In the lab, Bi2Te2Se (R-3m) shows a formation enthalpy of -112 kJ/mol. We ran PBE+D3(BJ) on tetradymite-type Bi2Te2Se and found that its formation energy is -0.30 eV per atom.

We ran DFT (PBEsol) on Hf2ZrW3N6 (space group P3) and found that its formation energy is -1.09 eV per atom.

When Mg2CdZn3O6 (space group R3) is calculated with DFT (r2SCAN), the formation energy is -1.96 eV per atom.

We ran DFT (PBE) on ZnSiN2 (space group P21/c) and found that its formation energy is -0.67 eV per atom.

When FeCu5PtNi (space group Amm2) is calculated with DFT (PBEsol), the formation energy is 0.01 eV per atom.

When Cs2SiF6 (Fm-3m) is measured, the formation enthalpy is -2801 kJ/mol, or -3.226 eV/atom (298 K). When Cs2SiF6 (space group Fm-3m) is calculated with DFT-LDA, the formation energy is -3.42 eV per atom.

When ScBN2 (space group C2/m) is calculated with DFT (PBE), the formation energy is -1.06 eV per atom.

When Li2TaNbO6 (space group R-3) is calculated with DFT (PBE), the formation energy is -2.65 eV per atom.